the reaction chain-C6* → CCCCC* + C* on Ni-terminated δ-Ni2Si(100) (axes b < a < c) (chain-C6: a chain of bare carbon atoms) was studied in r2SCAN+rVV10//rev-vdW-DF2 (remark: the same calculation in rev-vdW-DF2 missed its lab check; the barrier may be too low, as DFT didn't follow the whole path), where its activation barrier relative to the adsorbed reactant equals 1.56 eV.
Within HSE06 + Boltzmann transport with a constant mean free path, PtPb4 [P4/nbm] (r2SCAN structure) (remark: the same calculation in r2SCAN missed its lab check; the mean Hall coefficient's sign depends on the scattering that is assumed) is found to have an apparent carrier conc. n_Hall at 295 K (from magnitude of avg. R_H) of 1.94 ×10²² cm⁻³ and a μ_Hall/ℓ (T = 295 K, MFP ℓ in nm) of 2.10 cm2/V·s.